{"compound": "In-Zn-O in the amorphous phase (In:Zn at. ratio 1:1)", "system": "Zn atom (neighbours O at 1.99, 2.01 and 2.03 Å; H at 1.66 Å; nearest metal Zn at 2.77 Å; 1.66 Å from the defect) at an O vacancy with one H 4.1 Å away (charge -1; as H on metal; the missing O was bonded to 2 In and 2 Zn; the metals nearest to the vacant site are Zn at 1.6 Å, In at 1.8 Å, In at 2.5 Å, In at 3.1 Å and Zn at 3.3 Å)", "method": "r²SCAN ΔSCF", "remark": "not checked against measurements; a learned potential made the glass; metals trap two of the electrons, and in HSE06 such forms are almost never as stable as charge +1; without the cell's charged background, about 0.2 eV higher per unit of positive charge", "Zn 2p core-level binding energy shift relative to the Zn average in the defect-free film [eV]": 0.38}
{"compound": "amorphous SiO2 (1.4 free OH nm⁻²)", "system": "one impact of a neutral 25 eV Ne atom, incident along the normal, aimed at a point 0.1 Å from the highest Si atom, on a line that passes 1.28 Å from O at the top and 1.96 Å from H 0.1 Å above the top, slab at 0 K", "method": "r²SCAN molecular dynamics", "remark": "one trajectory, not a mean; a learned potential made the glass", "maximum depth d_max of Ne below the topmost host atom (negative above it) [Å]": -0.08, "r_min(projectile–H) over the trajectory [Å]": 2.13, "r_min(projectile–O) over the trajectory [Å]": 1.60, "r_min(projectile–Si) over the trajectory [Å]": 1.25}